First-principles data

## the aqueous cleavage of the Ge-Si bond of GeH2(SiH3)-SiH3 (a cluster model of SiGe) by water (helped by F⁻), 3 further explicit waters, etchant at 1 mol/L, direct path with no adduct
ωB97M-V/SMD//B3LYP-D4 results
remark: this method missed its lab check; in ωB97M-V/SMD it lies below a neighboring minimum, so is no barrier from that side
ΔG(TS2, 2 H transfers) vs. separated reactants at 25 °C: 165.8 kJ/mol

## aqueous-phase hydrolysis of the Si-C linkage by H3O⁺ in the Si(CH3)2(OH)-CH3 cluster representing a low-κ organosilicate dielectric, dissociative reaction path, 1 M etchant, 3 added explicit waters
PBE0-D3(BJ)/SMD//B3LYP-D4 results
remark: this method missed its lab check; in ωB97M-V/SMD it lies below a neighboring minimum, so is no barrier from that side; probably too high, as the hydronium must stay beside the bond
G_rel of the 2nd TS (H transfer, 25 °C, reference: reactants at infinite separation): 110.4 kJ/mol

## HCl-induced Si–O bond scission in Si(CH3)(OH)2–OSiH3 (low-k OSG cluster model) in water, associative route in 1 M pre-associated etchant with 3 extra explicit solvent waters
PBE0-D3(BJ)/SMD//B3LYP-D4 results
remark: this method missed its lab check; in ωB97M-V/SMD it lies below a neighboring minimum, so is no barrier from that side
Gibbs energy of the Si–O cleavage transition state (TS2) at 25 °C measured from the reactants at infinite separation: 87.9 kJ/mol

## hydrolysis of the Si–N bond in the silicon nitride cluster model Si(OH)3-NH2 by water in aqueous solution, 4 additional explicit water molecules, pure water, associative mechanism
ωB97M-V/SMD//B3LYP-D4 results
remark: this method missed its lab check; in ωB97M-V/SMD it lies below a neighboring minimum, so is no barrier from that side
ΔG(TS2, 2 H transfers) vs. separated reactants at 25 °C: 47.0 kJ/mol

## aqueous cleavage of the Si-Sb bond of SiH2(OH)-SbH2 (a cluster model of antimony-doped silicon) by HF2⁻, with 3 extra explicit water molecules and 1 M etchant, via an associative route
ωB97M-V/C-PCM//B3LYP-D4 results
remark: this method missed its lab check; in ωB97M-V/SMD it lies below a neighboring minimum, so is no barrier from that side
G_rel of transition state 2 (H transfer and Si–Sb bond rupture, 25 °C, zero at the isolated reactants): 15.1 kJ/mol

## Si–N bond cleavage in the silicon nitride cluster model Si(NHSiH3)2F-NHSiH3 by HF with acetic acid in aqueous solution, associative route in 1 M pre-associated etchant with 3 extra explicit solvent waters
ωB97M-V/SMD//B3LYP-D4 results
remark: this method missed its lab check; in ωB97M-V/SMD it lies below a neighboring minimum, so is no barrier from that side
G_rel of the 2nd TS (H transfer, 25 °C, reference: reactants at infinite separation): 17.7 kJ/mol

## aqueous cleavage of the Si-O bond of Si(OH)-O at a corner of the prism Si6O9, on the edge between its two triangles, whose other corners bear H (a cluster model of SiO2) by water, 3 additional explicit water molecules, pure water, associative mechanism
LC-ωPBE-D3(BJ)/SMD//B3LYP-D4 results
remark: this method missed its lab check; in ωB97M-V/SMD it lies below a neighboring minimum, so is no barrier from that side
ΔG(TS2, 2 H transfers) vs. separated reactants at 25 °C: 71.4 kJ/mol

## aqueous cleavage of the Si-N bond of Si(NH2)3-NH2 (a cluster model of silicon nitride) by water (helped by acetic acid), with 3 extra explicit water molecules and 1 M etchant, via an associative route
ωB97M-V/SMD//B3LYP-D4 results
remark: this method missed its lab check; in ωB97M-V/SMD it lies below a neighboring minimum, so is no barrier from that side
G_rel of the 2nd TS (H transfer, 25 °C, reference: reactants at infinite separation): -9.9 kJ/mol